Calculated properties

We ran PET-OMat-S (machine-learned potential) on Sc3CuGa5 (space group P-62m, no. 189) and found that its bulk modulus B_0 is 85 GPa.

We ran DFT (PBEsol) on InGa3Al2P6 (space group Pmm2, no. 25) and found that its cell volume per atom is 21.0 Å³/atom.